Simulation summary

RPA+ on HSE06's orbitals gives migration of the chlorine vacancy in RbCl (rock-salt, charge state +1) an activation energy for one nearest-neighbor hop (4.68 Å) of 0.69 eV.
HSE06 on a learned potential's paths predicts that migration of the indium vacancy in luzonite-type In3GaAs4 (No. 215) (ion charge: 3, path: the easiest) has a migration energy ΔE_m of 1.67 eV.